At the PBEsol level, MoZrCaSrO6 (space group Pmmm, #47) shows a calculated E_gap of 0.0 eV.
At the PBEsol level, SrSbP (space group P4/nmm, #129) (biaxial ε_∥ = +0.8%, (001) plane) shows a calculated E_gap of 0.0 eV.